First-principles data

When a substrate-free Hf0.5Zr0.5O2 film with a thickness of 2 cation layers, cut parallel to the (001) plane of the polar Pca21 crystal (polar axis c, Hf and Zr in alternate planes, with 1 × (OH⁻ added on the positive face and H⁺ added on the negative face) per 26 Å² cell) is calculated with PBEsol on r2SCAN+rVV10 geometries (remark: not checked against measurements; it may have no barrier to the lower form; rough, as the bare film leaves this phase; only metastable), the E_ads per charge pair put on the faces of the bare film by taking up H2O (negative if favourable) is -0.791 eV.
We ran transition-state theory on rev-vdW-DF2//r2SCAN+rVV10 on MoF6 adsorbed on bare Ru(0001) surface (1.01 nm² cell, gas at 10 Pa) (remark: this method missed its lab check on desorption) and found that its log₁₀ of the equilibrium fractional surface coverage of the undissociated molecule at 250 °C, reactions excluded is -0.2.